DFT (PBEsol) predicts that a platinum-on-rhodium substitution (Pt_Rh) in V6RhCu in Pm-3 (1 out of 4) has a substitution energy of -0.5 eV.

r²SCAN+SOC predicts that a germanium-on-indium substitution (Ge_In) (6-fold site) in MgCdIn4O8 in C2/m (1 out of 8) (remark: doubtful: it includes the strain energy of another functional's geometry) has a substitution energy of 0.9 eV.